Computed values

crystal & symmetry & case & method & remark & result & lab value \\
\hline
rhombohedral Ba2LaTaO6 & R-3, no. 148 & - & r2SCAN+D3(BJ)-ATM & - & volume per atom 16.1 Å3/atom & - \\
tetragonal TaPd2In & P4/mmm, no. 123 & - & HISS & - & average DOS within approximately ±0.2 eV of the Fermi level 0.575 states/eV per atom; average vF 5.645 10⁵ m/s & - \\
chalcopyrite lithium indium sulfide & I-42d, no. 122 & - & evGW0@r2SCAN & - & theoretical bandgap energy 3.97 eV & LiInS2 (orthorhombic, Pna21): band gap 3.57 eV (direct) \\
monoclinic LaBrI2 & P2_1/m, no. 11 & - & hybrid DFT (HSE06) & - & theoretical Eg (direct) 3.438 eV; orientationally averaged effective hole mass (harmonic average) 0.731 m0 & - \\
Ta2WC2Si & I4mm & - & rev-vdW-DF2 & - & average DOS within approximately ±0.2 eV of the Fermi level 0.424 states/eV per atom & - \\
chalcopyrite ZnGeAs2 & I-42d & - & HISS & - & theoretical bandgap energy 1.41 eV & band gap 1.15 eV \\
monoclinic TaNb2S6H3 & Cm, no. 8 & at the lattice parameters of TaNb2Se6H3 & HSE06+D3(BJ) & - & theoretical Eg (direct) 2.494 eV & - \\
rhombohedral Ti2Fe3P2 & R3m, no. 160 & at the lattice parameters of Ti2Ru3P2 & DFT-PBEsol & without LO-TO splitting & highest-frequency Γ mode without LO–TO splitting 295 cm^-1 & - \\
TeS & P1 & -3% biaxial strain in the (001) plane, other dimensions held & optPBE-vdW & - & E_strained − E_unstrained 5.908 meV per atom; mean in-plane normal stress in the tension-positive convention -1.090 GPa & - \\
tetragonal Y3PdAg2 & P4/mmm, no. 123 & - & TPSS & - & average DOS within approximately ±0.2 eV of the Fermi level 0.738 states/eV per atom & - \\
orthorhombic NbRuIrCo & Pmmm, no. 47 & - & vdW-DF3-opt2 & - & average DOS within approximately ±0.2 eV of the Fermi level 0.856 states/eV per atom; average vF 4.109 10⁵ m/s & - \\
cubic magnesium silicide & Fm-3m, no. 225 & -1.5% (110) biaxial strain & hybrid DFT (HSE06) & - & lowest ω_opt(Γ) (< 0 if imaginary) 266.3 cm^-1 & - \\
monoclinic Ge5C & P2_1, no. 4 & under uniaxial strain of +3% in the [010] direction & DFT-PBEsol & - & average DOS within approximately ±0.4 eV of the Fermi level 0.315 states/eV per atom & - \\
orthorhombic Ba2NiSi3 & Pmm2, no. 25 & - & r2SCAN+rVV10 & - & theoretical bandgap energy 0.00 eV & - \\
Zn2Ga2O5 & R3m & +3% biaxial strain in the (10-10) plane & hybrid DFT (HSE06) & - & lowest ω_opt(Γ) (< 0 if imaginary) 57.32 cm^-1 & - \\
rhombohedral Mg2Cd5STe6 & R3m, no. 160 & - & PET-OMat-S (machine-learned potential) & - & compression modulus 36 GPa & - \\
monoclinic TeBr3 & Cm, no. 8 & - & LC-ωPBE & - & theoretical bandgap energy 7.31 eV & - \\
tetragonal Ti2Cd & I4/mmm, no. 139 & at the lattice parameters of Ti2Zn & HISS & - & theoretical bandgap energy 0.00 eV & - \\
rhombohedral SrGaB2O6 & R-3, no. 148 & +1% (0001) biaxial strain & DFT (r2SCAN) & - & theoretical bandgap energy 0.00 eV & - \\
tetragonal ordered TiPtAgIn0.5Al0.5 & P-4m2, no. 115 & - & DFT-PBEsol & - & compression modulus 160 GPa & - \\
cubic magnesium hexafluorogermanate & Fm-3m, no. 225 & - & WC & - & effective mass of electrons 0.65 m0 & - \\
Ba4N2FI & R-3m & - & PET-MAD-S 1.6 (machine-learned potential) & - & elastic tensor component C44 24.01 GPa; Hill-averaged Poisson ratio 0.267; longitudinal wave velocity of the polycrystalline aggregate 3.637 km/s; aggregate shear-wave velocity VS 2.050 km/s; ΘD (elastic) 225.5 K & - \\
V2W2O11 & R-3m & on the lattice of Ta2W2O11 & HSE06+D3 & - & theoretical Eg (direct) 1.724 eV & - \\
cubic MgLaCuZn & F-43m, no. 216 & - & hybrid DFT (HSE06) & - & average DOS within approximately ±0.2 eV of the Fermi level 0.405 states/eV per atom; average vF 4.934 10⁵ m/s & - \\
orthorhombic ordered Ga0.5Al0.5BP2 & Amm2, no. 38 & -1% (001) biaxial strain & vdW-DF2 & without LO-TO splitting & highest-frequency Γ mode without LO–TO splitting 639 cm^-1 & - \\
monoclinic Sn2PbSiO8 & C2/m, no. 12 & at the lattice parameters of Sn2GeSiO8 & hybrid DFT (HSE06) & - & theoretical bandgap energy 3.13 eV & - \\
orthorhombic LuAt3 & Cmcm, no. 63 & - & r2SCAN+D3(BJ) & without LO-TO splitting & highest-frequency Γ mode without LO–TO splitting 133 cm^-1 & - \\
trigonal ordered In0.5Al0.5N & P3m1, no. 156 & under 7.5 GPa & hybrid DFT (HSE06) & - & volume per atom 12.3 Å3/atom & - \\
tetragonal Ag2ZnZrTe4 & I-4, no. 82 & - & rev-vdW-DF2 & - & theoretical Eg (direct) 1.061 eV & - \\
monoclinic Zn2Sb2O7 & C2/c, no. 15 & - & DD-RSH-CAM+SOC & - & theoretical Eg (direct) 5.430 eV & - \\
trigonal NaInSnF6 & P312, no. 149 & +0.5% (0001) biaxial strain & DFT-PBEsol & - & volume per atom 18.1 Å3/atom & - \\
rhombohedral Zr2VIn3 & R-3m, no. 166 & - & hybrid DFT (HSE06) & - & theoretical bandgap energy 0.00 eV & - \\